First-principles data

r²SCAN predicts that a (100) thin film of AlCu (ca. 9 Å thick) has a density of states within about 0.2 eV of the Fermi level of 0.326 states/eV per atom.
PBE predicts that a (100)-oriented LaFePtSi<sub>2</sub> surface (space group I-4m2) (4.1 Å slab) (remark: doubtful) has a density of states within about 0.2 eV of the Fermi level of 0.794 states/eV per atom.
PW91 predicts that a (100)-oriented Au<sub>3</sub>CuSn<sub>4</sub> surface (space group C2/m) (16.5 Å slab) has a density of states within about 0.2 eV of the Fermi level of 0.460 states/eV per atom.
PBE predicts that a (0001) thin film of Ag (≈7 Å thick, Ag → Au substitution at the outermost Ag sites) has a density of states within about 0.2 eV of the Fermi level of 0.292 states/eV per atom.
LDA (VWN) gives Hf2CN (space group P4/mmm) a density of states within about 0.2 eV of the Fermi level of 0.221 states/eV per atom and a mean Fermi velocity of 8.880 10⁵ m/s.
PBEsol predicts that the (110) surface of FeAl (space group Pm-3m) (8.3 Å film) has a density of states within about 0.2 eV of the Fermi level of 0.938 states/eV per atom, a spin polarisation near the Fermi level of -58.76 % and a largest spin moment on one atom of 1.948 μB.
PBE predicts that C49-TiSi<sub>2</sub> has a density of states within about 0.2 eV of the Fermi level of 0.264 states/eV per atom.
WC predicts that ZrTi2N3 (space group P-3m1) has a density of states within about 0.2 eV of the Fermi level of 0.372 states/eV per atom.
LDA gives a free-standing 2D crystal of 2H-LaBr<sub>2</sub> (thickness 1 layer) a density of states within about 0.2 eV of the Fermi level of 1.466 states/eV per atom.
PBE gives a (100)-oriented FeSbAs surface (space group Pmn2<sub>1</sub>) (7.5 Å slab) (remark: doubtful) a density of states within about 0.2 eV of the Fermi level of 0.986 states/eV per atom.
BLYP gives a (11-20)-oriented CoCuSi<sub>4</sub> surface (space group R-3m) (3.9 Å slab) a density of states within about 0.2 eV of the Fermi level of 0.385 states/eV per atom.
r²SCAN gives the (10-10) surface of BaTaS3 (space group P63/mmc) (11.7 Å film) (remark: doubtful) a density of states within about 0.2 eV of the Fermi level of 0.231 states/eV per atom.
PBE gives a (100)-oriented AgCuNiSn surface (space group Pmn2<sub>1</sub>) (6.7 Å slab) a density of states within about 0.2 eV of the Fermi level of 0.622 states/eV per atom.
PBE+D3(BJ) predicts that a (100)-oriented LaSbTe surface (space group P4/nmm) (6.5 Å slab) (remark: doubtful) has a density of states within about 0.2 eV of the Fermi level of 0.763 states/eV per atom.
PBE gives MnP-type ZrTe a density of states within about 0.2 eV of the Fermi level of 0.438 states/eV per atom.
r2SCAN+rVV10 gives a (110)-oriented Ru<sub>2</sub>ZnGe surface (space group P4/mmm) (8.4 Å slab) a density of states within about 0.2 eV of the Fermi level of 1.183 states/eV per atom.
PBE predicts that the (100) surface of TiW2 (space group C2/m) (7.8 Å film) has a density of states within about 0.2 eV of the Fermi level of 1.167 states/eV per atom.
PBE gives a (010)-oriented VPtNi surface (space group Imm2) (7.3 Å slab) a density of states within about 0.2 eV of the Fermi level of 1.298 states/eV per atom.
PBEsol predicts that a (0001)-oriented hexagonal NbSi<sub>2</sub> surface (8.8 Å slab) has a density of states within about 0.2 eV of the Fermi level of 0.762 states/eV per atom.
optB86b-vdW gives the (001) surface of PdSbTe (space group P213) (13.3 Å film) a density of states within about 0.2 eV of the Fermi level of 0.451 states/eV per atom.
PBE predicts that a (110)-oriented half-Heusler MnPtSb surface (4.3 Å slab) has a density of states within about 0.2 eV of the Fermi level of 0.699 states/eV per atom, a spin polarisation near the Fermi level of 44.16 % and a largest spin moment on one atom of 4.432 μB.
r²SCAN gives the (110) surface of L10 NiFe (space group P4/mmm) (8.7 Å film) a density of states within about 0.2 eV of the Fermi level of 0.737 states/eV per atom, a spin polarisation near the Fermi level of -60.69 % and a largest spin moment on one atom of 3.122 μB.
PBEsol gives a (001) thin film of TiGeSi (film thickness ~9 Å, plane indexed on the ordered lattice, V replacing the outermost Ge atoms) a density of states within about 0.2 eV of the Fermi level of 0.951 states/eV per atom.
LDA gives In<sub>3</sub>P<sub>2</sub>As (space group I4/mmm) a density of states within about 0.2 eV of the Fermi level of 0.525 states/eV per atom.
vdW-DF-cx predicts that body-centered tetragonal In has a density of states within about 0.2 eV of the Fermi level of 0.450 states/eV per atom and a mean Fermi velocity of 14.68 10⁵ m/s.
r²SCAN predicts that a (110)-oriented CsCl-type ZrRu surface (13.7 Å slab) has a density of states within about 0.2 eV of the Fermi level of 0.571 states/eV per atom.
LDA (VWN) predicts that a (111) thin film of RuGe<sub>2</sub> (≈14 Å thick, Ge → Ir substitution at the outermost Ge sites) has a density of states within about 0.2 eV of the Fermi level of 0.891 states/eV per atom.
r²SCAN predicts that a (100)-oriented PdNiGeSi surface (space group Pmn2<sub>1</sub>) (10.3 Å slab) has a density of states within about 0.2 eV of the Fermi level of 0.346 states/eV per atom.
PBE predicts that a (110)-oriented WGeSi surface (space group I4mm) (4.6 Å slab) (remark: doubtful) has a density of states within about 0.2 eV of the Fermi level of 0.880 states/eV per atom.
PBE predicts that a free-standing 2D crystal of Mn<sub>2</sub>P<sub>2</sub>As<sub>3</sub>Cl<sub>3</sub> (space group P31m) (2L) has a density of states within about 0.2 eV of the Fermi level of 0.229 states/eV per atom, a spin polarisation near the Fermi level of 0.70 % and a largest spin moment on one atom of 3.944 μB.
PBE predicts that a (010) thin film of TiSi (ca. 8 Å thick) has a density of states within about 0.2 eV of the Fermi level of 0.868 states/eV per atom.
PBE predicts that Fe2CoNi (space group P4/mmm) has a density of states within about 0.2 eV of the Fermi level of 1.222 states/eV per atom, a mean Fermi velocity of 2.394 10⁵ m/s, a spin polarisation near the Fermi level of -75.47 %, an elastic constant C11 of 191.2 GPa, an elastic constant C12 of 201.2 GPa and an elastic constant C13 of 167.1 GPa.